alpha-AlF3 (01-12), 5-fold coordinated site, ligand transfer F* + Al(C2H5)3 → C2H5* + AlF(C2H5)2, which hands C2H5 to a top Al atom (originally bonded to 5 F), surface area of 1.92 nm² per cell | r²SCAN+rVV10 (remark: not checked against measurements) | E(most strongly bound state found) − E(separated reactants) -2.50 eV